Simulation summary

| formula | system | theory | remark | result |
|---|---|---|---|---|
| AlCl₃I(ads) → AlCl₂I(ads) + Cl(ads) on Al-terminated γ-TiAl(110) | - | harmonic transition-state theory on rev-vdW-DF2 | this method missed its lab check on barriers; only an estimate, as no saddle converged | log10 k$_{fwd}$ (s⁻¹) at 200 °C 5.6; log10 k$_{fwd}$ (s⁻¹) at 300 °C 6.8; log10 k$_{fwd}$ (s⁻¹) at 400 °C 7.6; log₁₀(k_−1/s⁻¹), reverse step, per site with θ = 1 for each reacting adsorbate, T = 300 °C 2.3 |
| surface reaction WOCl$_{4}$(ads) + Si(ads) → WOCl$_{3}$(ads) + SiCl(ads) on W(110) | - | harmonic transition-state theory on optB88-vdW//rev-vdW-DF2 | the same calculation in rev-vdW-DF2 missed its lab check on barriers; the barrier may be far too high, as the path may not begin at the reactant's lowest pose | log10 of the site-normalized forward rate constant in s⁻¹ at unit coverages, 200 °C 4.6; log10 of the site-normalized forward rate constant in s⁻¹ at unit coverages, 300 °C 6.1; log10 of the site-normalized forward rate constant in s⁻¹ at unit coverages, 400 °C 7.1; log₁₀(k_−1/s⁻¹), reverse step, per site with θ = 1 for each reacting adsorbate, T = 300 °C 0.6 |
| transfer of the (CH$_{3}$)$_{3}$CN ligand from adsorbed Mo((CH$_{3}$)$_{3}$CN) to the Mo(110) surface, giving Mo* and (CH$_{3}$)$_{3}$CN* | - | harmonic transition-state theory on optB88-vdW//rev-vdW-DF2 | the same calculation in rev-vdW-DF2 missed its lab check on barriers; a bond is so stretched that an adsorbate may be little more than its pieces; a ligand is bound by another atom than usual; the saddle has no imaginary mode on a rigid slab; the barrier may be far too high, as the path may not begin at the reactant's lowest pose | log10 k$_{fwd}$ (s⁻¹) at 200 °C 6.5; log10 k$_{fwd}$ (s⁻¹) at 300 °C 7.6; log10 k$_{fwd}$ (s⁻¹) at 400 °C 8.4 |
| the reaction (CH3)3CNH* → (CH3)3CN* + H* on Al-terminated Al3Ta(110) | - | harmonic transition-state theory on optB88-vdW//rev-vdW-DF2 | the same calculation in rev-vdW-DF2 missed its lab check on barriers | log10 k$_{fwd}$ (s⁻¹) at 200 °C 2.1; log10 k$_{fwd}$ (s⁻¹) at 300 °C 4.0; log10 k$_{fwd}$ (s⁻¹) at 400 °C 5.4; log₁₀(k_−1/s⁻¹), reverse step, per site with θ = 1 for each reacting adsorbate, T = 300 °C 5.1 |
| reaction Me-amd* → CH3NC(CH2)NCH3* + H* on Si-terminated IrSi(011) (axes b < a < c) | Me-amd: N,N'-dimethylacetamidinate | harmonic transition-state theory on r2SCAN+rVV10//rev-vdW-DF2 | the same calculation in rev-vdW-DF2 missed its lab check on barriers | log10 k$_{fwd}$ (s⁻¹) at 200 °C 1.2; log10 k$_{fwd}$ (s⁻¹) at 300 °C 3.2; log10 k$_{fwd}$ (s⁻¹) at 400 °C 4.6; log₁₀(k_−1/s⁻¹), reverse step, per site with θ = 1 for each reacting adsorbate, T = 300 °C 7.2 |
| SiBr$_{2}$I(ads) → SiBrI(ads) + Br(ads) on Si-terminated C54-phase TiSi$_{2}$(111) | - | harmonic transition-state theory on rev-vdW-DF2 | this method missed its lab check on barriers | log10 k$_{fwd}$ (s⁻¹) at 200 °C 10.8; log10 k$_{fwd}$ (s⁻¹) at 300 °C 11.1; log10 k$_{fwd}$ (s⁻¹) at 400 °C 11.3; log₁₀(k_−1/s⁻¹), reverse step, per site with θ = 1 for each reacting adsorbate, T = 300 °C 10.4 |
| loss of one O atom from adsorbed MoOCl to the surface, forming MoCl* and O*, on Si-terminated Mo$_{5}$Si$_{3}$(110) | - | harmonic transition-state theory on r2SCAN+rVV10//rev-vdW-DF2 | the same calculation in rev-vdW-DF2 missed its lab check on barriers; the saddle has no imaginary mode on a rigid slab | log10 k$_{fwd}$ (s⁻¹) at 200 °C 11.0; log10 k$_{fwd}$ (s⁻¹) at 300 °C 11.4; log10 k$_{fwd}$ (s⁻¹) at 400 °C 11.7; log₁₀(k_−1/s⁻¹), reverse step, per site with θ = 1 for each reacting adsorbate, T = 300 °C 8.0 |
| decomposition of adsorbed Al(CH$_{3}$)$_{2}$ to adsorbed Al(CH$_{3}$) and adsorbed CH$_{3}$ on the Rh(111) surface | - | harmonic transition-state theory on RPBE//rev-vdW-DF2 | no saddle was found on the path | log10 k$_{fwd}$ (s⁻¹) at 200 °C 12.7; log10 k$_{fwd}$ (s⁻¹) at 300 °C 12.8; log10 k$_{fwd}$ (s⁻¹) at 400 °C 12.9; log₁₀(k_−1/s⁻¹), reverse step, per site with θ = 1 for each reacting adsorbate, T = 300 °C 12.0 |
| the reaction Cu(acac)2* → Cu(acac)* + acac* on Al-terminated θ-CuAl2(001) precovered with 1.6 acac per nm² | 1.83 nm² cell, acac: acetylacetonate | harmonic transition-state theory on rev-vdW-DF2 | this method missed its lab check on clean surfaces' barriers; the surface itself rearranges; the layer rearranges into a higher form than its reference, and a lower one may exist; it may split as it lands; the barrier may be far too high, as the path may not begin at the reactant's lowest pose; the saddle has no imaginary mode on a rigid slab; may be too fast, as any rise to the separated fragments isn't counted | log10 k$_{fwd}$ (s⁻¹) at 200 °C 3.6; log10 k$_{fwd}$ (s⁻¹) at 300 °C 5.1; log10 k$_{fwd}$ (s⁻¹) at 400 °C 6.2 |
| surface reaction CH$_{2}$CHCC_ads → CHCHCC_ads + H_ads on RhAl(110), Al/Rh termination | - | harmonic transition-state theory on rev-vdW-DF2 | this method missed its lab check on barriers | log10 k$_{fwd}$ (s⁻¹) at 200 °C 7.8; log10 k$_{fwd}$ (s⁻¹) at 300 °C 8.5; log10 k$_{fwd}$ (s⁻¹) at 400 °C 9.1; log₁₀(k_−1/s⁻¹), reverse step, per site with θ = 1 for each reacting adsorbate, T = 300 °C 7.8 |
| PF$_{2}$* → PF* + F* on Ru(0001) | - | harmonic transition-state theory on rev-vdW-DF2 | this method missed its lab check on barriers | log10 k$_{fwd}$ (s⁻¹) at 200 °C 6.5; log10 k$_{fwd}$ (s⁻¹) at 300 °C 7.6; log10 k$_{fwd}$ (s⁻¹) at 400 °C 8.4; log₁₀(k_−1/s⁻¹), reverse step, per site with θ = 1 for each reacting adsorbate, T = 300 °C 5.5 |
| the reaction SiCl3OH* → SiCl2OH* + Cl* on Si-terminated hexagonal MoSi2(10-11) | - | harmonic transition-state theory on optB88-vdW//rev-vdW-DF2 | the same calculation in rev-vdW-DF2 missed its lab check on barriers | log10 k$_{fwd}$ (s⁻¹) at 200 °C 1.4; log10 k$_{fwd}$ (s⁻¹) at 300 °C 3.2; log10 k$_{fwd}$ (s⁻¹) at 400 °C 4.5; log₁₀(k_−1/s⁻¹), reverse step, per site with θ = 1 for each reacting adsorbate, T = 300 °C -4.0; common logarithm of the reaction probability per molecule striking the surface from the gas at 300 °C -8.1 |
| step Ir(CH$_{2}$CHCHCH$_{2}$)* + O* ⟶ CH$_{2}$CHCH(CH$_{2}$)O* + Ir* on the Ir(111) slab | - | harmonic transition-state theory on RPBE//rev-vdW-DF2 | the saddle is only one stage's, and another may be higher; a much lower path may exist; DFT didn't follow the whole path | log10 of the site-normalized forward rate constant in s⁻¹ at unit coverages, 200 °C -11.5; log10 of the site-normalized forward rate constant in s⁻¹ at unit coverages, 300 °C -7.3; log10 of the site-normalized forward rate constant in s⁻¹ at unit coverages, 400 °C -4.4; log₁₀(k_−1/s⁻¹), reverse step, per site with θ = 1 for each reacting adsorbate, T = 300 °C 6.8 |
| surface reaction CH$_{3}$N_ads → CH$_{3}$_ads + N_ads on NiSi(111), Ni/Si termination | - | harmonic transition-state theory on optB88-vdW//rev-vdW-DF2 | the same calculation in rev-vdW-DF2 missed its lab check on barriers | log10 k$_{fwd}$ (s⁻¹) at 200 °C -8.6; log10 k$_{fwd}$ (s⁻¹) at 300 °C -4.8; log10 k$_{fwd}$ (s⁻¹) at 400 °C -2.0; log₁₀(k_−1/s⁻¹), reverse step, per site with θ = 1 for each reacting adsorbate, T = 300 °C -9.9 |
| splitting of Ru(CO)$_{2}$* into Ru(CO)* and CO* on the RuAl(100) surface with aluminum as the outermost layer | - | harmonic transition-state theory on RPBE//rev-vdW-DF2 | - | log10 k$_{fwd}$ (s⁻¹) at 200 °C -11.0; log10 k$_{fwd}$ (s⁻¹) at 300 °C -7.0; log10 k$_{fwd}$ (s⁻¹) at 400 °C -4.1; log₁₀(k_−1/s⁻¹), reverse step, per site with θ = 1 for each reacting adsorbate, T = 300 °C 4.2 |
| the reaction HMe-amd* → Me-amd* + H* on Cu(111) | HMe-amd: N,N'-dimethylacetamidine, Me-amd: N,N'-dimethylacetamidinate | harmonic transition-state theory on optB88-vdW//rev-vdW-DF2 | the same calculation in rev-vdW-DF2 missed its lab check on barriers | log10 k$_{fwd}$ (s⁻¹) at 200 °C 5.0; log10 k$_{fwd}$ (s⁻¹) at 300 °C 6.3; log10 k$_{fwd}$ (s⁻¹) at 400 °C 7.3; log₁₀(k_−1/s⁻¹), reverse step, per site with θ = 1 for each reacting adsorbate, T = 300 °C 6.1; common logarithm of the reaction probability per molecule striking the surface from the gas at 300 °C -2.0 |
| surface reaction Al(N(CH$_{3}$)$_{2}$)(acac)(ads) → Al(N(CH$_{3}$)$_{2}$)(ads) + acac(ads) on CoAl(110) with Al/Co termination | acac: acetylacetonate | harmonic transition-state theory on RPBE//rev-vdW-DF2 | DFT didn't follow the whole path | log10 k$_{fwd}$ (s⁻¹) at 200 °C -3.9; log10 k$_{fwd}$ (s⁻¹) at 300 °C -1.1; log10 k$_{fwd}$ (s⁻¹) at 400 °C 0.9; log₁₀(k_−1/s⁻¹), reverse step, per site with θ = 1 for each reacting adsorbate, T = 300 °C 8.4 |
| SiI$_{2}$OC(CH$_{3}$)(CHC(CH$_{3}$)(O))* → acac* + SiI$_{2}$* on Co/Si-terminated CoSi(100) | acac: acetylacetonate | harmonic transition-state theory on optB88-vdW//rev-vdW-DF2 | the same calculation in rev-vdW-DF2 missed its lab check on barriers; an adsorbate has partly split; the barrier may be too low, as DFT didn't follow the whole path | log10 k$_{fwd}$ (s⁻¹) at 200 °C 5.5; log10 k$_{fwd}$ (s⁻¹) at 300 °C 6.7; log10 k$_{fwd}$ (s⁻¹) at 400 °C 7.5 |
| reaction SiCH3* + H* → CH4* + Si* on Si-terminated ZrSi2(021) (axes c < a < b) | - | harmonic transition-state theory on r2SCAN+rVV10//rev-vdW-DF2 | the same calculation in rev-vdW-DF2 missed its lab check on barriers | log10 of the site-normalized forward rate constant in s⁻¹ at unit coverages, 200 °C -13.9; log10 of the site-normalized forward rate constant in s⁻¹ at unit coverages, 300 °C -9.1; log10 of the site-normalized forward rate constant in s⁻¹ at unit coverages, 400 °C -5.8; log₁₀(k_−1/s⁻¹), reverse step, per site with θ = 1 for each reacting adsorbate, T = 300 °C -4.8 |
| splitting of SiF$_{3}$N(CH$_{3}$)$_{2}$* into N(CH$_{3}$)$_{2}$* and SiF$_{3}$* on the NiSi$_{2}$(111) surface with silicon as the outermost layer | - | harmonic transition-state theory on r2SCAN+rVV10//rev-vdW-DF2 | the same calculation in rev-vdW-DF2 missed its lab check on barriers | log10 k$_{fwd}$ (s⁻¹) at 200 °C 3.9; log10 k$_{fwd}$ (s⁻¹) at 300 °C 5.0; log10 k$_{fwd}$ (s⁻¹) at 400 °C 5.8; log₁₀(k_−1/s⁻¹), reverse step, per site with θ = 1 for each reacting adsorbate, T = 300 °C -0.1; common logarithm of the reaction probability per molecule striking the surface from the gas at 300 °C -7.6 |
| CH$_{3}$CH(CH$_{3}$)NCCH$_{2}$* → CH$_{3}$CH(CH$_{3}$)N* + CH$_{2}$C* on Al/Ni-terminated NiAl(110) | - | harmonic transition-state theory on r2SCAN+rVV10//rev-vdW-DF2 | the same calculation in rev-vdW-DF2 missed its lab check on barriers | log10 k$_{fwd}$ (s⁻¹) at 200 °C 2.7; log10 k$_{fwd}$ (s⁻¹) at 300 °C 4.5; log10 k$_{fwd}$ (s⁻¹) at 400 °C 5.7; log₁₀(k_−1/s⁻¹), reverse step, per site with θ = 1 for each reacting adsorbate, T = 300 °C 1.1; common logarithm of the reaction probability per molecule striking the surface from the gas at 300 °C 0.0 |
| NH$_{2}$* + O* -> NH* + OH* step on the Si-terminated TaSi$_{2}$(10$\bar{1}$2) slab | - | harmonic transition-state theory on optB88-vdW//rev-vdW-DF2 | the same calculation in rev-vdW-DF2 missed its lab check on barriers; the surface itself rearranges; the barrier may be too low, as DFT didn't follow the whole path | log10 of the site-normalized forward rate constant in s⁻¹ at unit coverages, 200 °C 1.4; log10 of the site-normalized forward rate constant in s⁻¹ at unit coverages, 300 °C 3.4; log10 of the site-normalized forward rate constant in s⁻¹ at unit coverages, 400 °C 4.8; log₁₀(k_−1/s⁻¹), reverse step, per site with θ = 1 for each reacting adsorbate, T = 300 °C 7.5 |
| CH$_{3}$C(CH$_{2}$)CH$_{3}$* dissociation to CH$_{3}$C(CH$_{2}$)CH$_{2}$* + H* over ε-TaN(10$\bar{1}$1) with N termination | - | harmonic transition-state theory on rev-vdW-DF2 | this method missed its lab check on barriers | log10 k$_{fwd}$ (s⁻¹) at 200 °C 7.7; log10 k$_{fwd}$ (s⁻¹) at 300 °C 8.6; log10 k$_{fwd}$ (s⁻¹) at 400 °C 9.3; log₁₀(k_−1/s⁻¹), reverse step, per site with θ = 1 for each reacting adsorbate, T = 300 °C 2.7; common logarithm of the reaction probability per molecule striking the surface from the gas at 300 °C 0.0 |
| the reaction Nb(CH3)Cl* → NbCl* + CH3* on Si-terminated NbSi2(10-12) | - | harmonic transition-state theory on rev-vdW-DF2 | this method missed its lab check on barriers | log10 k$_{fwd}$ (s⁻¹) at 200 °C 7.2; log10 k$_{fwd}$ (s⁻¹) at 300 °C 8.3; log10 k$_{fwd}$ (s⁻¹) at 400 °C 9.0; log₁₀(k_−1/s⁻¹), reverse step, per site with θ = 1 for each reacting adsorbate, T = 300 °C 3.3 |